Formula	Symmetry	Case	Functional	Density of states within about 0.4 eV of the Fermi energy [states/eV per atom]
LaNiBi intermetallic	No. 194	-	rMS-RPBEl	0.552
CdSnAsSb	R3m	In substituting for Cd, 1 in 7	HSE06 hybrid DFT	0.125
hcp Ru	P63/mmc	Mg substituting for Ru, 1 in 36	DFT (PBEsol)	0.824
cubic dititanium carbide	-	B dopant on a C site (B$_\text{C}$), x_B = 6.25%	DFT (PBEsol)	0.538